Calculated properties

We ran r2SCAN on an O vacancy with added S near the interface of amorphous HfO2 on amorphous InGa3Zn2O8 (0.2 Å into the amorphous HfO2 from interface 1) (remark: one site in one model; one charge is only metastable; the glass itself may hold the carrier; the defect moves or rebonds away from this site; includes a wider rearrangement of the stack; the same calculation in HSE06 missed its lab check) and found that its transition level above valence band of amorphous InGa3Zn2O8 (+4/0) is 1.85 eV.
We ran r2SCAN on an O vacancy with 2 N in place of 2 O beside it near the interface of amorphous Al2O3 on amorphous InGa3Zn2O8 (0.3 Å into the amorphous InGa3Zn2O8 from interface 1) (remark: one site in one model; involves a charge at which two N have bonded as N2 or its anion; includes a wider rearrangement of the stack; the same calculation in HSE06 missed its lab check) and found that its transition level above valence band of amorphous InGa3Zn2O8 (+5/+3) is 1.11 eV.